[rVV10] 6R-tantalum diselenide in R3m, Ta-site Cu (CuTa) (site 1 of 2), on 1 of 8 sublattice sites: substitutional energy = 2.36 eV
[r²SCAN+D3(BJ)-ATM] CsOsNO3 in Pnma, (010) surface, 3.6 Å film: IP = 7.01 eV
[HSE06] Zr2VS4Te2, two-dimensional (2D) nanosheet (remark: doubtful): work function φ = 6.07 eV
[rVV10] Hf3VS2Se6 in Cm, neutral S vacancy (Vac_S) (next to 1 Hf and 2 V), 36-atom simulation cell: density of states N(E) averaged over approximately E_F ± 0.4 eV = 0.261 states/eV per atom, spin polarization near the Fermi level = 67.71 %, net magnetic moment of the simulation cell (spin only) = 5 Bohr magnetons, maximum local spin moment = 1.744 Bohr magnetons
[HSE06] (001)-oriented NaPoSe2 surface in I41/amd, slab thickness = 11.9 Å: density of states N(E) averaged over approximately E_F ± 0.2 eV = 0.179 states/eV per atom
[PBEsol] Hf-Co-Ni compound Hf3Co7Ni2 in C2/m, Ni-site Zn (ZnNi), on 1 of 6 sublattice sites: density of states N(E) averaged over approximately E_F ± 0.4 eV = 1.198 states/eV per atom, spin polarization near the Fermi level = -28.77 %, net magnetic moment of the simulation cell (spin only) = 15.58 Bohr magnetons, maximum local spin moment = 0.885 Bohr magnetons
[PBEsol] Hf4Ti2Si3Ge in Cm: formation enthalpy = -0.70 eV atom⁻¹
[PBEsol] Ta5Ru6Pt in C2/m, neutral Ta vacancy (site 2 of 3), 24-atom cell (remark: doubtful: it relaxed to a cell whose proportions differ from the given one's by over 8%): density of states N(E) averaged over approximately E_F ± 0.4 eV = 0.634 states/eV per atom
[r²SCAN+D3(BJ)] Ca-Pt-Sn compound Ca2Pt2Sn in C2/m, Sn-site As (AsSn), on 1 of 6 sublattice sites: substitutional energy = -0.30 eV
[r2SCAN] (11-20)-oriented Al2PSb surface in R3m, slab thickness = 6.2 Å: surface energy σ = 0.73 J m⁻²
[optB88-vdW] (110)-oriented magnesium boron nitride surface in P4/mmm, slab thickness = 4.4 Å: theoretical direct band gap = 1.367 eV
[r²SCAN+D3(BJ)] W2MoSe3STe2 in Cm: hole effective mass (harmonic mean over directions) = 0.896 m_0, ΔH_mix relative to W2MoS4Te2 (Cm) and W2MoSe4Te2 (Cm) = 0.409 meV/atom
[vdW-DF3-opt2] titanium indium bismuth nitride Ti4InBiN2 in P-6m2, N-site P (PN), on 1 of 8 sublattice sites: density of states N(E) averaged over approximately E_F ± 0.4 eV = 0.671 states/eV per atom
[AM05] Hg4S3Te in Pmn21: theoretical bandgap energy = 0.00 eV
[r2SCAN] calcium orthostannate in Imma, Sn-site Bi (BiSn), on 1 of 4 sublattice sites: substitutional energy = 2.78 eV
[r2SCAN] niobium molybdenum ruthenium nitride NbMo2RuN4 in P3m1, neutral Nb vacancy (VNb), 32-atom simulation cell: mean outward NN displacement Δr around the defect = 0.058 Å, largest displacement of a host atom = 0.162 Å